Simulation summary

compound	symmetry	case	theory	result
Ga4InCuSe8	P-42m	-	r²SCAN+rVV10	volume 24 Å³ per atom
PtRhWV	Pmmm	+1.5% shear strain between [100] and [001]	DFT-HSE06	lowest optical phonon at the zone centre (negative if imaginary) 113.7 cm⁻¹
Ga2MgSe4	R-3m	-	rVV10	elastic constant C44 11.17 GPa; Poisson's ratio (Hill average) 0.292
ilmenite-type MgGeO3	R-3	-3% uniaxial strain along [0001]	rigid-ion Morse (force field)	energy relative to the unstrained cell 7.849 meV/atom; uniaxial stress, positive in tension -8.477 GPa
AlKO3	P4mm	-	DFT-PBEsol	energy of formation -1.6 eV per atom
NbAlO4	I41md	+2.25% shear strain between [001] and [100]	DFT-HSE06	theoretical smallest direct gap 3.767 eV; energy relative to the unstrained cell 2.006 meV/atom; shear stress 2.763 GPa
Ru3ZnSiGe	I4/mmm	-	BEEF-vdW	theoretical band gap 0.0 eV
CaSb2S4	R-3m	-	rev-vdW-DF2	lowest optical phonon at the zone centre (negative if imaginary) 37.32 cm⁻¹